Q: What does PBEsol on HSE06 bands with spin–orbit coupling give for AlBP2 (R3m) (+0.8% uniaxial strain along [0001]) (remark: doubtful)?
A: The isotropically averaged electron mobility μ_e at room temperature is 425.8 cm²/(V s), the electron mobility μ_e in the loading direction at room temperature is 575.5 cm²/(V s), the directionally averaged hole mobility at room temperature is 267.4 cm²/(V s), the hole mobility along the stress direction at room temperature is 81.85 cm²/(V s) and the average μ_h normal to the stress axis at room temperature is 360.1 cm²/(V s).